Computed values

compound, space group, method, result
orthorhombic Ce₃ZnS₆, No. 36, DFT-r2SCAN, "resistivity × MFP, worst axis 928 ×10⁻¹⁶ Ω m²; degree of transport spin polarisation 100 %"
Pt5AgAs, P4/mmm, DFT-r2SCAN, spectral reflectance R(λ) at 450 nm 57 %; spectral reflectance R(λ) at 550 nm 66 %; spectral reflectance R(λ) at 633 nm 70 %; spectral reflectance R(λ) at 650 nm 71 %